Calculated properties

WSi2 (I4/mmm), added Ge atom, kick-out configuration on an Si site; r²SCAN; atomic magnetic moment of germanium 0 μ_B; trace of the relaxation volume tensor 21.4 Å^3; shortest Ge-W interatomic distance 2.63 Å; shortest Ge-Si interatomic distance 2.63 Å
Ti (P6_3/mmc), Ge_Ti at the unstable stacking fault along the 1/3[-12-10] slip path on (10-10); r²SCAN (remark: this method probably overstates the magnetism); magnetic moment of Ge at the site nearest the fault plane 0.01 μ_B; magnetic moment of the germanium atom at a site remote from the fault plane 0.00 μ_B